Relaxed structures from a DFT study of these cases:
- C on O's site with added H near the interface of amorphous Al2O3 on bixbyite In2O3(001)
- C on O's site near the interface of amorphous Al2O3 on bixbyite In2O3(001)

They can include metastable forms and reference structures, such as a clean host or a free molecule. Learned potentials proposed many of the starting structures, and made any amorphous part.

A periodic cell (Al44CHIn48O137, charge +5), relaxed in r2SCAN:
231
Lattice="10.1571 0 0 0 10.1571 0 0 0 26.5713" pbc="T T T"
O 8.821 6.367 0.001
O 6.572 4.127 0.068
O 3.913 9.489 0.337
O 2.007 4.54 0.353
In 2.704 7.809 0.983
In 7.91 2.741 1.111
In 0.109 4.996 1.114
In 0.237 9.859 1.081
In 5.319 0.593 1.245
In 7.633 7.781 1.168
In 2.736 2.79 1.272
In 5.374 5.461 1.277
O 9.334 1.277 2.071
O 1.227 6.474 2.148
O 6.333 9.126 2.134
O 4.247 4.044 2.228
O 4.029 6.813 2.348
O 1.744 9.197 2.416
O 3.699 1.345 2.548
O 8.766 4.16 2.482
O 6.817 6.366 2.534
O 9.1 8.694 2.476
O 6.536 1.776 2.605
O 1.403 3.651 2.712
In 7.842 0.152 3.303
In 2.683 5.269 3.301
In 0.498 7.786 3.645
In 9.995 2.691 3.665
In 5.533 7.785 3.655
In 4.949 2.691 3.751
In 2.684 0.174 3.981
In 7.809 5.242 4.048
O 1.362 1.713 4.826
O 6.458 3.704 4.819
O 9.125 6.823 4.796
O 4.021 8.741 4.765
O 6.808 9.219 4.85
O 8.758 1.282 4.854
O 3.676 4.165 4.904
O 1.755 6.367 4.886
O 6.325 6.463 5.238
O 1.272 9.12 5.209
O 4.113 1.359 5.279
O 9.223 4.042 5.257
In 0.163 0.503 6.173
In 2.694 2.729 6.178
In 7.791 2.705 6.175
In 5.227 4.924 6.201
In 0.18 5.596 6.174
In 2.687 7.792 6.186
In 7.764 7.792 6.163
In 5.237 9.974 6.164
O 9.199 9.128 7.148
O 6.344 1.367 7.157
O 1.28 4.071 7.198
O 4.116 6.453 7.231
O 6.796 4.122 7.535
O 8.753 6.376 7.541
O 1.719 1.3 7.57
O 9.107 1.732 7.623
O 6.42 8.752 7.621
O 3.651 9.217 7.553
O 4.015 3.682 7.676
O 1.367 6.835 7.656
In 7.759 0.168 8.307
In 2.695 5.269 8.382
In 0.497 2.717 8.673
In 5.572 2.694 8.676
In 4.861 7.822 8.708
In 9.96 7.798 8.683
In 7.791 5.233 9.005
In 2.663 0.174 9.053
O 9.138 3.68 9.82
O 6.402 6.808 9.818
O 6.798 1.247 9.92
O 4.033 1.747 9.917
O 1.308 8.769 9.904
O 8.69 9.216 9.881
O 1.739 4.177 9.973
O 3.621 6.384 10.05
O 1.239 1.396 10.348
O 6.376 4.025 10.266
O 9.185 6.468 10.332
O 4.059 9.166 10.339
In 5.258 5.552 11.14
In 5.229 0.534 11.223
In 2.687 2.723 11.218
In 7.79 2.675 11.161
In 0.161 4.926 11.186
In 7.694 7.798 11.158
In 0.04 10.023 11.174
In 2.658 7.86 11.286
O 4.164 4.079 12.213
O 6.219 9.1 12.237
O 9.144 1.339 12.35
O 1.231 6.425 12.416
O 8.796 4.09 12.506
O 6.42 1.818 12.641
O 6.712 6.231 12.626
O 8.94 8.792 12.57
O 1.442 3.658 12.735
O 1.487 9.232 12.682
O 3.62 1.402 12.827
O 3.898 7.048 12.894
In 2.766 5.269 13.294
In 7.608 0.121 13.397
In 10.005 2.736 13.69
In 0.225 7.808 13.657
In 4.93 2.819 13.774
In 5.647 7.649 13.781
In 7.889 5.119 14.029
In 2.456 0.294 14.069
O 8.927 6.78 14.661
O 3.88 4.649 14.916
O 6.919 8.894 14.909
O 0.969 1.43 15.034
O 8.414 1.223 15.147
O 6.547 3.673 15.076
O 5.597 1.24 15.238
C 2.976 8.616 15.198
O 9.232 3.877 15.27
O 2.158 7.631 15.415
O 6.436 6.393 15.61
O 9.849 9.086 15.622
Al 7.843 7.658 15.739
O 4.126 8.585 15.745
Al 7.037 2.079 15.784
Al 9.836 0.656 15.969
O 1.651 3.704 16.249
Al 4.742 0.127 16.277
H 0.245 8.656 16.286
O 3.224 0.985 16.352
Al 6.09 4.83 16.38
Al 3.2 4.537 16.514
Al 0.013 4.438 16.611
Al 1.88 1.981 16.826
O 0.264 6.107 16.857
Al 1.698 6.955 17.081
O 4.748 3.906 17.195
O 7.557 4.849 17.433
O 0.432 1.087 17.526
O 7.196 2.036 17.537
O 8.26 7.765 17.468
O 5.694 9.75 17.62
O 2.935 5.88 17.664
O 1.149 8.322 18.055
O 9.756 3.76 18.252
O 2.429 2.821 18.424
Al 7.768 6.309 18.421
Al 7.969 3.371 18.48
Al 4.18 3.124 18.694
Al 9.617 8.097 18.668
Al 6.463 0.791 18.785
Al 5.609 8.342 18.848
O 3.896 8.018 18.886
O 6.193 6.649 19.071
Al 0.555 0.741 19.333
O 4.897 1.65 19.35
Al 1.048 3.597 19.388
Al 2.393 8.708 19.436
Al 3.236 6.138 19.548
O 9.486 9.598 19.58
O 2.212 0.243 19.709
O 6.833 3.919 19.689
O 4.239 4.524 19.744
O 8.973 6.776 19.658
O 6.608 9.424 19.817
O 7.659 1.482 19.979
O 0.248 2.239 20.227
O 1.799 4.94 20.177
O 1.975 7.301 20.346
Al 5.923 5.383 20.558
Al 8.089 9.891 20.826
Al 4.026 0.98 20.876
Al 6.57 2.629 20.991
O 4.397 6.451 21.066
O 3.139 2.419 21.528
Al 3.784 4.1 21.514
Al 8.596 6.778 21.46
Al 9.366 2.32 21.737
O 7.256 5.731 21.678
O 3.711 9.525 21.725
O 5.627 1.261 21.76
O 5.503 3.979 21.81
Al 1.639 6.138 21.753
O 7.903 8.391 21.872
O 9.159 0.575 22.049
O 7.848 3.046 22.097
O 10.059 6.083 22.144
Al 4.032 7.75 22.241
O 0.232 3.424 22.617
O 2.561 4.675 22.61
O 1.483 0.99 22.935
Al 1.889 2.852 22.91
O 2.449 7.345 22.88
Al 6.95 4.274 23.148
Al 2.921 0.009 23.213
Al 6.951 8.319 23.447
Al 0.017 0.076 23.453
Al 5.759 1.21 23.541
O 5.228 7.81 23.523
Al 9.985 4.943 23.561
O 0.13 8.564 23.951
O 6.939 10.061 24.009
O 4.108 0.956 24.083
O 6.178 2.785 24.148
O 8.421 4.678 24.214
O 6.135 5.471 24.153
O 7.981 7.363 24.462
O 0.94 5.86 24.609
Al 1.782 7.719 24.595
O 1.755 3.177 24.659
O 2.513 9.371 24.662
O 9.531 1.097 24.793
Al 4.856 6.394 24.945
O 4.166 4.617 25.342
Al 2.397 4.916 25.28
Al 7.966 0.404 25.414
Al 7.475 5.78 25.354
Al 9.459 7.798 25.434
O 3.163 6.829 25.484
Al 0.525 2.28 25.617
Al 5.32 3.293 25.613
Al 3.254 0.5 25.77
O 6.044 6.775 26.313
O 0.905 8.093 26.324
O 8.632 9.187 26.32
O 4.257 2.029 26.425
O 1.631 1.183 26.546
O 6.946 1.263 26.487
O 9.634 3.284 26.547

A periodic cell (Al44CHIn48O137, charge +5), relaxed in r2SCAN:
231
Lattice="10.1571 0 0 0 10.1571 0 0 0 26.5713" pbc="T T T"
O 8.801 6.349 0.006
O 6.563 4.112 0.059
O 1.976 4.499 0.331
O 3.903 9.458 0.332
In 2.69 7.791 1.002
In 7.904 2.727 1.115
In 0.099 4.979 1.123
In 0.228 9.85 1.089
In 5.309 0.571 1.244
In 7.634 7.768 1.184
In 2.727 2.772 1.275
In 5.387 5.435 1.312
O 9.327 1.271 2.07
O 1.227 6.461 2.147
O 6.329 9.113 2.134
O 4.238 4.019 2.223
O 4.029 6.794 2.355
O 1.74 9.189 2.415
O 3.696 1.329 2.541
O 8.756 4.15 2.484
O 6.821 6.357 2.548
O 9.1 8.686 2.479
O 6.528 1.763 2.596
O 1.395 3.646 2.707
In 7.839 0.147 3.312
In 2.68 5.256 3.316
In 9.993 2.686 3.676
In 0.5 7.779 3.655
In 5.534 7.778 3.671
In 4.95 2.679 3.758
In 2.683 0.169 3.99
In 7.815 5.237 4.065
O 1.367 1.713 4.827
O 6.461 3.696 4.819
O 9.128 6.821 4.798
O 4.022 8.74 4.764
O 6.809 9.214 4.848
O 8.759 1.281 4.856
O 3.682 4.158 4.903
O 1.756 6.367 4.886
O 6.332 6.459 5.245
O 1.274 9.12 5.209
O 4.115 1.355 5.276
O 9.23 4.041 5.261
In 0.171 0.506 6.185
In 2.7 2.728 6.191
In 7.795 2.707 6.188
In 5.233 4.92 6.212
In 0.185 5.598 6.189
In 2.691 7.793 6.193
In 7.772 7.795 6.174
In 5.243 9.978 6.173
O 9.206 9.132 7.15
O 6.348 1.374 7.164
O 1.289 4.075 7.202
O 4.121 6.455 7.224
O 6.809 4.129 7.538
O 8.764 6.38 7.54
O 3.659 9.222 7.549
O 1.728 1.306 7.572
O 9.118 1.74 7.625
O 6.428 8.762 7.615
O 4.025 3.684 7.678
O 1.375 6.839 7.655
In 7.767 0.177 8.319
In 2.705 5.275 8.395
In 0.503 2.728 8.687
In 5.585 2.706 8.697
In 4.875 7.824 8.705
In 9.975 7.807 8.694
In 7.803 5.243 9.015
In 2.682 0.185 9.058
O 9.147 3.688 9.839
O 6.424 6.826 9.801
O 6.817 1.266 9.929
O 4.048 1.751 9.927
O 1.332 8.783 9.901
O 8.706 9.229 9.879
O 1.741 4.193 9.979
O 3.644 6.397 10.04
O 1.254 1.411 10.34
O 6.387 4.046 10.27
O 9.205 6.477 10.322
O 4.091 9.176 10.327
In 5.255 0.532 11.234
In 2.695 2.738 11.22
In 7.796 2.704 11.189
In 0.16 4.94 11.213
In 5.286 5.592 11.156
In 7.712 7.806 11.168
In 0.057 10.044 11.171
In 2.698 7.878 11.286
O 4.186 4.088 12.19
O 6.24 9.107 12.268
O 9.17 1.365 12.365
O 1.271 6.462 12.387
O 8.776 4.129 12.548
O 6.433 1.817 12.645
O 6.784 6.275 12.579
O 8.983 8.803 12.553
O 1.433 3.678 12.735
O 1.54 9.278 12.659
O 3.631 1.428 12.826
O 3.973 7.049 12.881
In 2.791 5.29 13.251
In 7.644 0.129 13.396
In 9.984 2.783 13.725
In 0.295 7.861 13.653
In 4.946 2.828 13.764
In 5.735 7.614 13.852
In 2.474 0.326 14.068
In 7.873 5.196 14.088
O 9.049 6.77 14.69
O 3.833 4.589 14.88
O 7.031 8.892 14.928
O 0.994 1.47 15.066
O 6.55 3.593 15.079
O 5.595 1.175 15.237
O 8.454 1.274 15.157
C 2.995 8.612 15.167
O 9.247 3.958 15.294
O 2.171 7.61 15.329
O 6.33 6.263 15.449
O 9.835 9.065 15.563
Al 8.35 8.031 15.701
Al 7.023 2.02 15.79
O 4.106 8.577 15.781
Al 9.865 0.583 15.922
Al 4.715 0.123 16.3
O 1.627 3.77 16.306
Al 6.06 4.788 16.32
O 3.213 0.996 16.378
Al 3.188 4.596 16.486
Al 10.144 4.5 16.656
Al 1.861 2.009 16.802
Al 1.662 7.026 16.985
O 0.219 6.157 17.082
O 4.706 3.915 17.168
O 7.525 4.862 17.404
O 0.502 0.969 17.53
O 8.266 7.846 17.477
H 1.174 9.323 17.51
O 7.184 2.011 17.553
O 2.924 5.985 17.607
O 5.638 9.749 17.662
O 1.154 8.447 17.944
O 9.73 3.735 18.257
Al 7.748 6.357 18.33
O 2.401 2.804 18.441
Al 7.94 3.396 18.435
Al 4.156 3.142 18.662
Al 9.635 8.075 18.671
Al 6.463 0.779 18.8
Al 5.624 8.333 18.854
O 6.184 6.636 19.058
O 3.921 8.023 19.094
Al 0.597 0.732 19.369
O 4.9 1.693 19.355
Al 1.028 3.593 19.386
Al 3.175 6.18 19.493
O 8.932 6.765 19.634
O 9.549 9.57 19.615
O 6.811 3.88 19.668
O 4.221 4.567 19.676
O 2.28 0.306 19.783
O 6.651 9.395 19.803
O 7.644 1.441 20.025
Al 2.71 8.814 20.082
O 0.237 2.231 20.231
O 1.789 4.955 20.16
O 1.852 7.328 20.312
Al 5.912 5.334 20.494
Al 3.952 1.088 20.838
Al 8.11 9.866 20.822
Al 6.518 2.599 20.976
O 4.3 6.341 21.138
Al 8.549 6.753 21.426
O 3.089 2.504 21.499
Al 3.736 4.217 21.48
O 3.618 9.406 21.634
Al 9.311 2.306 21.72
O 7.202 5.716 21.656
Al 1.58 6.136 21.738
O 5.537 1.231 21.751
O 5.454 3.958 21.769
O 7.897 8.371 21.876
O 9.154 0.561 22.056
O 7.788 3.021 22.096
O 10.008 6.062 22.129
Al 4.049 7.605 22.351
O 0.188 3.398 22.612
O 2.497 4.7 22.617
O 1.494 0.952 22.892
Al 1.861 2.856 22.883
O 2.401 7.356 22.869
Al 6.897 4.268 23.128
Al 2.896 10.099 23.21
Al 0.012 0.066 23.454
Al 5.741 1.192 23.528
Al 6.964 8.32 23.456
Al 9.944 4.925 23.553
O 5.235 7.832 23.566
O 0.103 8.551 23.956
O 6.945 10.065 23.995
O 4.101 0.873 24.052
O 6.125 2.776 24.13
O 6.096 5.469 24.143
O 8.376 4.663 24.198
O 7.96 7.345 24.476
O 1.747 3.147 24.636
O 0.905 5.84 24.602
Al 1.738 7.692 24.614
O 2.478 9.341 24.67
O 9.533 1.088 24.791
Al 4.837 6.342 25.009
Al 2.373 4.887 25.263
Al 7.962 0.403 25.413
O 4.147 4.588 25.366
Al 7.452 5.756 25.358
Al 9.433 7.783 25.445
O 3.137 6.797 25.462
Al 0.52 2.272 25.62
Al 5.306 3.262 25.622
Al 3.238 0.469 25.769
O 6.029 6.746 26.334
O 0.886 8.064 26.328
O 8.618 9.182 26.322
O 4.238 1.992 26.404
O 1.621 1.164 26.543
O 6.929 1.265 26.472
O 9.616 3.275 26.535

A periodic cell (Al44CHIn48O137, charge +5), relaxed in r2SCAN:
231
Lattice="10.1571 0 0 0 10.1571 0 0 0 26.5713" pbc="T T T"
O 6.56 4.149 0.055
O 1.998 4.545 0.341
O 3.913 9.512 0.331
In 2.709 7.828 0.978
In 7.909 2.765 1.102
In 0.108 5.021 1.106
In 0.239 9.877 1.071
In 5.322 0.614 1.238
In 7.636 7.804 1.163
In 2.739 2.808 1.27
In 5.38 5.486 1.277
O 9.341 1.3 2.062
O 1.237 6.492 2.142
O 6.34 9.149 2.13
O 4.252 4.065 2.22
O 4.039 6.837 2.351
O 1.753 9.221 2.408
O 3.711 1.369 2.544
O 8.774 4.181 2.475
O 6.828 6.386 2.529
O 9.11 8.714 2.468
O 6.545 1.798 2.598
O 1.415 3.674 2.711
In 7.856 0.176 3.296
In 2.696 5.29 3.3
In 0.516 7.812 3.639
In 4.966 2.717 3.746
In 10.011 2.71 3.659
In 5.553 7.806 3.656
In 2.704 0.196 3.977
In 7.831 5.268 4.044
O 8.783 1.303 4.848
O 1.387 1.741 4.828
O 6.482 3.726 4.813
O 9.151 6.845 4.789
O 4.047 8.77 4.763
O 6.835 9.241 4.844
O 3.699 4.189 4.902
O 1.776 6.393 4.884
O 6.355 6.487 5.237
O 1.3 9.144 5.203
O 4.139 1.383 5.275
O 9.251 4.068 5.251
In 0.196 0.53 6.171
In 7.821 2.731 6.17
In 2.725 2.752 6.182
In 5.257 4.946 6.197
In 0.209 5.621 6.174
In 2.718 7.817 6.18
In 7.8 7.818 6.16
In 5.27 10.004 6.16
O 9.243 9.15 7.143
O 6.38 1.394 7.152
O 1.314 4.101 7.204
O 4.147 6.476 7.218
O 6.835 4.15 7.529
O 8.798 6.406 7.537
O 1.759 1.32 7.582
O 9.149 1.764 7.616
O 6.459 8.784 7.61
O 3.687 9.237 7.554
O 4.05 3.705 7.677
O 1.41 6.869 7.66
In 7.804 0.195 8.298
In 2.732 5.295 8.388
In 0.538 2.741 8.678
In 5.616 2.724 8.677
In 4.909 7.838 8.694
In 10.015 7.828 8.688
In 7.837 5.258 8.998
In 2.719 0.193 9.062
O 9.187 3.708 9.827
O 6.46 6.837 9.791
O 6.859 1.28 9.907
O 4.088 1.763 9.921
O 8.76 9.251 9.864
O 1.78 4.202 9.989
O 3.672 6.409 10.033
O 1.375 8.78 9.978
O 6.419 4.055 10.264
O 9.253 6.486 10.314
O 4.129 9.184 10.336
O 1.299 1.409 10.353
In 5.308 5.598 11.138
In 7.771 7.816 11.136
In 5.309 0.542 11.208
In 2.737 2.743 11.215
In 7.843 2.712 11.16
In 0.198 4.95 11.213
In 0.108 10.048 11.181
In 2.763 7.876 11.325
O 4.216 4.093 12.203
O 6.319 9.115 12.218
O 9.215 1.365 12.344
O 1.293 6.46 12.437
O 8.832 4.118 12.539
O 6.824 6.257 12.546
O 9.066 8.82 12.524
O 6.495 1.827 12.62
O 3.702 1.417 12.815
O 1.478 3.653 12.75
O 4.035 6.997 12.852
O 1.696 9.22 12.857
In 2.813 5.275 13.274
In 7.698 0.14 13.382
In 5.006 2.842 13.727
In 10.021 2.756 13.72
In 0.298 7.854 13.689
In 5.804 7.637 13.773
In 2.55 0.401 14.128
In 7.862 5.156 14.053
O 8.954 6.773 14.6
O 7.044 8.921 14.893
O 0.973 1.403 15.042
O 6.527 3.694 15.041
O 3.807 4.675 14.953
O 4.083 8.989 15.133
O 8.473 1.211 15.158
O 5.672 1.317 15.209
O 9.133 3.821 15.302
O 6.224 6.365 15.497
O 9.848 8.986 15.549
O 2.333 7.751 15.659
C 3.558 7.995 15.745
Al 8.318 8.005 15.684
Al 7.137 2.145 15.756
Al 9.877 0.504 15.941
Al 4.79 0.254 16.212
O 3.198 0.997 16.237
O 1.564 3.701 16.231
Al 5.985 4.848 16.317
H 4.216 7.365 16.349
Al 3.105 4.537 16.535
Al 10.089 4.424 16.607
Al 1.821 1.978 16.792
O 0.143 6.102 16.817
O 4.675 3.919 17.192
Al 1.523 6.979 17.156
O 7.478 4.886 17.381
O 0.432 1.043 17.511
O 7.164 2.061 17.521
O 8.237 7.866 17.454
O 5.617 9.76 17.571
O 2.807 5.89 17.673
O 1.092 8.317 18.179
O 9.689 3.771 18.25
Al 7.723 6.378 18.318
O 2.386 2.828 18.385
Al 7.896 3.429 18.444
Al 4.138 3.137 18.69
Al 9.543 8.178 18.683
Al 6.426 0.813 18.759
O 3.848 8.045 18.81
Al 5.566 8.358 18.825
O 6.155 6.672 19.017
Al 0.545 0.753 19.324
O 4.846 1.648 19.317
Al 0.993 3.612 19.368
Al 2.371 8.715 19.466
Al 3.174 6.123 19.552
O 8.904 6.814 19.618
O 9.442 9.657 19.609
O 2.208 0.261 19.721
O 6.758 3.929 19.663
O 4.172 4.527 19.749
O 6.573 9.442 19.771
O 7.603 1.492 19.979
O 1.717 4.971 20.144
O 0.226 2.248 20.217
O 2.012 7.315 20.403
Al 5.9 5.412 20.532
Al 3.975 0.979 20.85
Al 8.038 9.932 20.826
Al 6.537 2.647 20.98
O 4.404 6.488 21.027
Al 8.56 6.801 21.424
O 3.109 2.425 21.517
Al 3.771 4.09 21.518
O 5.585 1.278 21.742
Al 9.337 2.34 21.724
O 7.23 5.747 21.656
O 3.686 9.528 21.718
O 5.482 4.002 21.803
Al 1.611 6.154 21.77
O 7.859 8.415 21.852
O 9.116 0.604 22.058
O 7.822 3.078 22.071
O 10.024 6.113 22.13
Al 4.012 7.755 22.227
O 0.205 3.441 22.607
O 2.534 4.687 22.576
O 1.462 0.996 22.92
Al 1.857 2.856 22.895
O 2.444 7.345 22.902
Al 6.928 4.3 23.132
Al 2.902 0.017 23.21
Al 10.149 0.095 23.444
Al 6.927 8.338 23.439
Al 5.734 1.228 23.524
Al 9.955 4.965 23.546
O 5.204 7.826 23.515
O 0.117 8.583 23.943
O 6.916 10.082 24.001
O 4.087 0.973 24.073
O 6.161 2.802 24.13
O 6.118 5.494 24.142
O 8.397 4.696 24.203
O 7.963 7.386 24.452
O 1.744 3.185 24.641
O 0.929 5.865 24.591
Al 1.772 7.737 24.603
O 2.499 9.39 24.665
O 9.519 1.116 24.791
Al 4.837 6.413 24.938
O 4.147 4.633 25.31
Al 2.379 4.922 25.268
Al 7.458 5.801 25.344
Al 7.95 0.425 25.405
Al 9.442 7.822 25.423
O 3.149 6.847 25.5
Al 0.517 2.298 25.613
Al 5.308 3.316 25.598
Al 3.247 0.521 25.764
O 6.031 6.794 26.305
O 0.89 8.107 26.319
O 8.619 9.21 26.312
O 4.251 2.051 26.416
O 1.626 1.204 26.542
O 6.94 1.289 26.481
O 9.627 3.31 26.535
O 8.811 6.386 26.56

A periodic cell (Al44CHIn48O137, charge +7), relaxed in r2SCAN:
231
Lattice="10.1571 0 0 0 10.1571 0 0 0 26.5713" pbc="T T T"
O 6.565 4.122 0.06
O 3.903 9.487 0.34
O 2.007 4.54 0.368
In 2.709 7.8 0.964
In 7.909 2.74 1.078
In 0.096 5.011 1.069
In 7.613 7.773 1.146
In 0.237 9.843 1.054
In 5.324 0.583 1.218
In 2.731 2.775 1.257
In 5.357 5.451 1.254
O 9.336 1.263 2.055
O 6.317 9.113 2.135
O 4.244 4.038 2.228
O 1.226 6.454 2.151
O 4.021 6.811 2.366
O 1.742 9.183 2.424
O 8.781 4.146 2.463
O 6.803 6.353 2.53
O 9.094 8.678 2.468
O 3.708 1.326 2.552
O 6.544 1.766 2.592
O 1.432 3.618 2.73
In 7.844 0.141 3.257
In 2.68 5.253 3.275
In 10 2.667 3.618
In 0.505 7.779 3.614
In 5.525 7.766 3.641
In 4.954 2.667 3.714
In 2.694 0.152 3.965
In 7.815 5.22 4.002
O 8.761 1.254 4.838
O 1.364 1.687 4.817
O 6.468 3.674 4.796
O 9.146 6.793 4.768
O 4.039 8.717 4.848
O 6.819 9.209 4.829
O 3.679 4.138 4.902
O 1.77 6.344 4.902
O 9.229 4.016 5.239
O 6.336 6.445 5.245
O 1.294 9.095 5.228
O 4.124 1.333 5.293
In 0.163 0.487 6.13
In 2.696 2.709 6.138
In 7.805 2.679 6.13
In 5.248 4.87 6.145
In 0.191 5.564 6.124
In 7.805 7.782 6.087
In 5.276 9.966 6.138
In 2.675 7.773 6.194
O 9.215 9.114 7.126
O 6.366 1.336 7.158
O 1.277 4.054 7.195
O 4.107 6.371 7.196
O 6.804 4.09 7.516
O 8.785 6.352 7.513
O 1.727 1.286 7.559
O 9.115 1.72 7.613
O 6.476 8.728 7.572
O 4.008 3.64 7.697
O 1.407 6.832 7.705
O 3.729 9.141 7.781
In 7.787 0.155 8.282
In 2.69 5.223 8.345
In 5.014 7.648 8.547
In 0.495 2.705 8.637
In 5.588 2.655 8.64
In 9.942 7.784 8.637
In 7.848 5.183 8.949
In 2.655 0.214 9.053
O 9.166 3.656 9.828
O 6.481 6.765 9.783
O 6.845 1.228 9.932
O 4.082 1.683 9.944
O 1.262 8.807 9.902
O 8.687 9.197 9.86
O 1.782 4.238 10.007
O 3.735 6.503 10.099
O 6.393 3.973 10.228
O 1.268 1.404 10.347
O 9.249 6.454 10.337
O 3.704 9.379 11.025
In 5.334 5.49 11.091
In 0.006 10.073 11.14
In 2.72 2.748 11.192
In 7.805 2.689 11.178
In 0.127 4.875 11.222
In 2.418 7.681 11.165
In 7.758 7.769 11.169
In 5.356 0.602 11.3
H 3.157 9.869 11.666
O 4.128 4.186 12.237
O 9.155 1.363 12.342
O 6.301 9.092 12.273
O 8.713 4.131 12.542
O 1.324 6.416 12.479
O 9.075 8.81 12.518
O 6.656 6.266 12.576
O 6.447 1.845 12.688
O 1.332 3.579 12.695
O 3.622 1.494 12.835
O 1.709 9.217 12.904
In 7.713 0.132 13.428
In 2.61 5.068 13.423
In 9.88 2.756 13.777
In 4.946 2.859 13.834
O 3.775 7.127 13.828
In 0.306 7.886 13.756
In 5.95 7.68 13.938
In 7.808 5.155 14.124
In 2.453 0.503 14.169
O 8.902 6.83 14.552
C 3.38 7.816 14.825
O 3.756 4.429 14.949
O 7.141 8.963 15.004
O 0.882 1.472 15.061
O 6.529 3.604 15.124
O 8.434 1.267 15.173
O 4.134 8.812 15.169
O 5.534 1.207 15.259
O 9.191 3.978 15.282
O 2.27 7.554 15.404
O 6.279 6.242 15.476
O 9.888 9.037 15.572
Al 6.993 2.011 15.822
Al 8.418 8.008 15.773
Al 9.835 0.551 16.003
O 3.072 0.9 16.23
Al 4.645 0.102 16.266
O 1.555 3.723 16.257
Al 6.078 4.791 16.429
Al 3.125 4.5 16.603
Al 10.104 4.503 16.653
Al 1.788 2.004 16.844
O 0.209 6.188 16.794
Al 1.633 7.053 17.084
O 4.717 3.911 17.221
O 7.564 4.862 17.438
O 8.294 7.835 17.512
O 0.404 1.073 17.554
O 7.161 2.012 17.557
O 2.858 5.917 17.639
O 5.579 9.72 17.602
O 1.165 8.35 18.152
O 9.73 3.781 18.274
O 2.432 2.853 18.379
Al 7.773 6.353 18.398
Al 7.942 3.357 18.508
Al 4.19 3.135 18.733
Al 9.64 8.125 18.726
Al 6.417 0.774 18.789
O 3.865 7.997 18.88
Al 5.578 8.318 18.85
O 6.182 6.639 19.037
O 4.85 1.622 19.33
Al 0.556 0.739 19.369
Al 1.024 3.611 19.405
Al 2.399 8.72 19.5
Al 3.198 6.155 19.56
O 9.489 9.615 19.637
O 2.237 0.275 19.728
O 6.753 3.892 19.667
O 8.966 6.779 19.665
O 4.198 4.543 19.756
O 6.604 9.409 19.775
O 7.623 1.478 19.977
O 0.239 2.246 20.237
O 1.764 4.964 20.167
O 1.98 7.316 20.409
Al 5.903 5.386 20.552
Al 8.065 9.897 20.835
Al 3.962 0.971 20.863
Al 6.54 2.621 20.999
O 4.402 6.467 21.063
O 3.11 2.431 21.516
Al 3.768 4.106 21.53
Al 8.578 6.776 21.464
O 5.584 1.253 21.746
O 7.242 5.72 21.663
O 3.681 9.507 21.722
Al 9.349 2.322 21.755
O 5.483 3.981 21.813
Al 1.62 6.144 21.784
O 7.871 8.39 21.868
O 9.131 0.582 22.064
O 7.828 3.054 22.081
O 10.039 6.086 22.161
Al 4.019 7.742 22.25
O 0.216 3.417 22.64
O 2.538 4.678 22.614
O 1.471 0.98 22.928
Al 1.874 2.844 22.914
O 2.447 7.332 22.916
Al 6.931 4.277 23.139
Al 2.902 10.149 23.219
Al 6.931 8.318 23.447
Al 0.004 0.067 23.451
Al 5.735 1.202 23.528
O 5.207 7.81 23.54
Al 9.964 4.941 23.571
O 0.118 8.555 23.954
O 6.92 10.06 24.003
O 4.09 0.945 24.083
O 6.16 2.777 24.136
O 8.398 4.67 24.215
O 6.113 5.468 24.151
O 7.962 7.358 24.459
O 0.924 5.849 24.629
Al 1.768 7.715 24.607
O 1.764 3.162 24.667
O 2.487 9.372 24.677
O 9.527 1.084 24.8
Al 4.842 6.406 24.941
Al 2.386 4.904 25.286
Al 7.457 5.773 25.343
Al 7.954 0.395 25.401
O 4.157 4.624 25.361
Al 9.441 7.792 25.424
O 3.151 6.833 25.51
Al 0.522 2.267 25.61
Al 5.31 3.293 25.599
Al 3.245 0.495 25.765
O 6.033 6.778 26.316
O 0.884 8.086 26.339
O 8.614 9.178 26.318
O 4.253 2.025 26.425
O 6.944 1.254 26.484
O 9.636 3.282 26.536
O 1.626 1.178 26.557
O 8.806 6.359 26.567
